Task: estimate the DFT-PBEsol result for Zn3Ag5Al4 in Cm.
Answer: mean distance from Ag to its 12 nearest neighbours 2.810 Å and mean distance from Zn to its 12 nearest neighbours 2.799 Å